| compound | space group | case | method | remark | result |
|---|---|---|---|---|---|
| hexagonal titanium aluminum nitride (Ti2AlN) | #194 | F bound to the Al vacancy, F uptake from HF with H2 evolution, at a site bordered by 3 Ti, counting the cost of creating the vacancy by moving one Al to its elemental phase | RPBE on rescaled r2SCAN geometries | not checked against measurements | energy of solution ΔE_sol (ZPE not included) 1.69 eV; solution energy including r2SCAN zero-point energy 1.65 eV |
| hexagonal palladium silicide (Pd2Si) | #189 | Li_Pd center, lowest-energy inequivalent site, rich limits bounded by the elemental phases or spontaneous vacancy formation, competing compounds not considered | r2SCAN | not checked against measurements | Li impurity formation energy in the Pd-rich limit, referenced to bulk Li -0.05 eV; Li impurity formation energy in the Si-rich limit, referenced to bulk Li -1.08 eV |